formula & space group & case & theory & nearest-neighbour B–O distance, charge state +4 [Å] & displacement of B from the lattice site in charge state +4 [Å] & nearest-neighbour B–O distance, charge state +2 [Å] & displacement of B from the lattice site in charge state +2 [Å] & nearest-neighbour B–O distance, charge state 0 [Å] & displacement of B from the lattice site in charge state 0 [Å] \\
\hline
rhombohedral LaAlO$_3$ & R-3c & $\mathrm{B_{Al}}$ center & DD-RSH-CAM & 1.44 & 0.60 & 1.45 & 0.68 & 1.38 & 0.91 \\